compound  space group  system  functional  remark  top optical phonon [cm-1]
cesium magnesium cadmium phosphide CsMg2Cd2P3  P4mm, No. 99  -  PET-OMat-S (machine-learned potential)  without LO-TO splitting  334
mercury tin selenide HgSnSe  Cmme, No. 67  +1% biaxial strain in the (001) plane  r²SCAN+rVV10  without LO-TO splitting  150
FeNi7  Fm-3m  -  MACE-MPA-0 (machine-learned potential)  without LO-TO splitting  284
MoMn3Ge2C2  P3m1, No. 156  -  PBEsol  without LO-TO splitting  656
mercury silver aluminum telluride Hg2AgAlTe4  I-42m, No. 121  -  r2SCAN  without LO-TO splitting  296
aluminum oxide AlO  Immm, No. 71  -  PBEsol  without LO-TO splitting  666
ordered CdSe0.75Te0.25  P3m1, No. 156  -  PBEsol  without LO-TO splitting  191
ordered Cs0.5Na0.5ZnP  P-3m1, No. 164  -  PBEsol  without LO-TO splitting  329
Ag2In intermetallic  Cm, No. 8  -  PBEsol  without LO-TO splitting  170
PdAu5 intermetallic  Cmmm, No. 65  -  PET-OMat-S (machine-learned potential)  without LO-TO splitting  152
ordered Sn0.5Ge0.5S0.75Se0.25  Cm, No. 8  +2% biaxial strain in the (001) plane, other dimensions held  r2SCAN  doubtful: it relaxed to a cell whose proportions differ from the given one's by over 8%; without LO-TO splitting  251
Ni4AgAl5 intermetallic  P4/mmm, No. 123  -  PET-OMat-S (machine-learned potential)  without LO-TO splitting  356
magnesium zinc oxide Mg3Zn4O7  R3m, No. 160  +1% biaxial strain in the (0001) plane  PBEsol  without LO-TO splitting  636
RuPtCuAl3 intermetallic  Amm2, No. 38  -  PBEsol  without LO-TO splitting  397
ordered Mg1.5Hg0.5MnSe3  P3m1, No. 156  on the lattice of Mg3Mn2HgS6  r2SCAN  without LO-TO splitting  370
ordered In0.5Al0.5O  Pna21, No. 33  -  r2SCAN  without LO-TO splitting  931